DFT results

AlF on Rh(211), supercell area of 1.07 nm²; optB88-vdW//rev-vdW-DF2 (remark: not checked against measurements; lies above a mixture of thinner and denser layers in rev-vdW-DF2); coverage-averaged adsorption energy at 3.7/nm², per adsorbate, negative when stable: -3.76 eV; coverage-averaged adsorption energy at 6.6/nm², per adsorbate, negative when stable: -3.81 eV; coverage-averaged adsorption energy at 7.5/nm², per adsorbate, negative when stable: -3.73 eV; coverage-averaged adsorption energy at 9.4/nm², per adsorbate, negative when stable: -3.73 eV; coverage-averaged adsorption energy at 12.2/nm², per adsorbate, negative when stable: -3.56 eV; coverage-averaged adsorption energy at 13.1/nm², per adsorbate, negative when stable: -3.48 eV
reaction Ir(EtCp)(cod)(g) + 27/8 HCHO(g) → Ir(s) + 21/8 cyclo[C(CHCH3)CHCHCHCH](g) + 27/8 H2O(g), cod: 1,5-cyclooctadiene; rev-vdW-DF2 (remark: this method missed its lab check, putting depositions too far uphill); ΔE_elec of reaction: -1.55 eV; free energy change of the reaction at 200 °C, 1 bar of each gas: -3.07 eV; free energy change of the reaction at 300 °C, 1 bar of each gas: -3.39 eV; free energy change of the reaction at 400 °C, 1 bar of each gas: -3.71 eV